Computed values

compound & space group & functional & remark & result \\
\hline
V$_{5}$Mn$_{4}$Fe$_{2}$ & I4/mmm & r²SCAN & - & net spin moment 0.37 μ_B/atom \\
FeAl$_{8}$Mo$_{7}$O$_{24}$ & Pm & r2SCAN+U & - & theoretical VBM–CBM gap 1.11 eV \\
In$_{14}$CrGe$_{6}$S$_{28}$ & P1 & r2SCANh & the magnetic order is undecided & net spin moment 0.08 μ_B/atom \\
Th3P4-type La$_{3}$Se$_{4}$ & - & r²SCAN & - & density 6.45 g/cc; E$_{hull}$ (compound itself excluded from the hull) 18 meV atom⁻¹; E$_{coh}$ per atom 5.43 eV/atom; density of states at the Fermi level 0.97 per eV per atom \\
BaInO3 & Pm-3m & r²SCAN & - & net spin moment 0.20 μ_B/atom \\
Ni2Pd2Pt5 & I4/mmm & r²SCAN & - & ΔE$_{f}$ -0.08 eV/atom \\
Li$_{3}$NbO$_{4}$ & Pnma & r²SCAN & - & bulk modulus B 61 GPa \\
In2SeS2 & Pbcn & PBEsol & - & density 5.54 g/cc; E$_{hull}$ (compound itself excluded from the hull) 49 meV atom⁻¹; density of states at the Fermi level 0.01 per eV per atom \\